First-principles data

Task: estimate the PBEsol result for a (010) thin film of IrRhAl4 (ca. 7 Å thick, in the ordered crystal's own setting, outermost Al sites occupied by Pt).
Answer: density of states N(E) averaged over approximately EF ± 0.2 eV 0.868 states/eV per atom

Task: estimate the PBEsol result for the (100) surface plane of SrCuGaSi2 (I-4m2, No. 119) (film thickness 6.4 Å).
Answer: density of states N(E) averaged over approximately EF ± 0.2 eV 0.375 states/eV per atom

Q: What does MGGAC give for a (10-10) thin film of Sr2Cu3Al6 (ca. 13 Å thick, in the ordered crystal's own setting, outermost Cu sites occupied by Ni)?
A: The density of states N(E) averaged over approximately EF ± 0.2 eV is 0.407 states/eV per atom.

Q: What does r2SCAN give for the (11-20) surface plane of BaMgAu2 (R-3m, No. 166) (film thickness 14.1 Å)?
A: The density of states N(E) averaged over approximately EF ± 0.2 eV is 0.513 states/eV per atom.

Q: What does PBEsol give for the (100) surface plane of SrCa2Cu9 (C2/m, No. 12) (film thickness 8.4 Å) (remark: doubtful: the k-mesh, or the interpolation on it, may be too coarse)?
A: The density of states N(E) averaged over approximately EF ± 0.2 eV is 0.396 states/eV per atom.

Task: estimate the HSE06 result for PdAu2Cu2Zn2 (C2/m).
Answer: density of states N(E) averaged over approximately EF ± 0.2 eV 0.236 states/eV per atom

Task: estimate the r2SCAN result for the (001) surface of TaW3Si8 (C2/m) (7.9 Å film).
Answer: density of states N(E) averaged over approximately EF ± 0.2 eV 0.422 states/eV per atom

Task: estimate the LDA result for the (010) surface of La5NiTe2 (Pbam) (18.8 Å film).
Answer: density of states N(E) averaged over approximately EF ± 0.2 eV 1.253 states/eV per atom

Q: What does vdW-DF-cx give for the (100) surface of ScNi2Al2 (P4/nmm) (7.6 Å film)?
A: The density of states N(E) averaged over approximately EF ± 0.2 eV is 0.577 states/eV per atom.

Task: estimate the LDA result for the (010) surface plane of YNiAl3 (Pnma, No. 62) (film thickness 6.0 Å).
Answer: density of states N(E) averaged over approximately EF ± 0.2 eV 0.708 states/eV per atom

Q: What does PBEsol give for the (100) surface of ZrTi2Nb6 (C2/m) (9.6 Å film)?
A: The density of states N(E) averaged over approximately EF ± 0.2 eV is 1.366 states/eV per atom.

Q: What does HSE06 give for the (010) surface of CaAgGe2 (P21/m) (4.2 Å film)?
A: The density of states N(E) averaged over approximately EF ± 0.2 eV is 0.548 states/eV per atom.

Q: What does SOGGA give for the (0001) surface plane of Mg3YCu3 (P63/m, No. 176) (film thickness 6.5 Å) (remark: doubtful)?
A: The density of states N(E) averaged over approximately EF ± 0.2 eV is 0.485 states/eV per atom.

Task: estimate the TM result for the (001) surface plane of BaPdIn (P213, No. 198) (film thickness 10.7 Å).
Answer: density of states N(E) averaged over approximately EF ± 0.2 eV 0.670 states/eV per atom

Task: estimate the r²SCAN+SOC result for the (10-10) surface plane of Sc3Ru2Ir (P-3m1, No. 164) (film thickness 3.9 Å).
Answer: density of states N(E) averaged over approximately EF ± 0.2 eV 0.696 states/eV per atom

Task: estimate the vdW-DF3-opt1 result for NbMo4Cr (P4/mmm).
Answer: density of states N(E) averaged over approximately EF ± 0.2 eV 0.670 states/eV per atom